First-principles data

| crystal | case | method | remark | result |
|---|---|---|---|---|
| T-phase (P42/nmc) HfO₂ (110) film with 6 layers of metal ions and vacuum on both sides | indexed using lattice parameters 3.6, 3.6 and 5.2 Å, applied biaxial strain of -1.5%, nothing adsorbed | HSE06 on r2SCAN+rVV10 geometries | not checked against measurements; it may have no barrier to the lower form; only metastable | surface energy σ (mean of both faces, relative to the equally strained crystal) 1.74 J m-2; energy difference ΔE relative to the undeformed monoclinic (P21/c) bulk crystal 637.7 meV per cation; absolute electrostatic potential energy difference between the vacuum regions on either side of the slab 0.01 eV |
| free-standing (100) slab of antipolar orthorhombic (Pbca) Hf₀.₅Zr₀.₅O₂ with 6 cation layers | 10.0 x 5.2 x 5.1 Å reference cell for hkl, interleaved Hf and Zr planes, top and bottom surfaces each with 1 H₂O adsorbed per 27 Å² cell | r2SCAN on r2SCAN+rVV10 geometries | the same calculation in r2SCAN+rVV10 missed its lab check | surface energy σ (mean of both faces, relative to the crystal and free H2O at 0 K) 0.84 J m-2; adsorption energy per H₂O relative to the bare film (negative if favorable) -1.889 eV |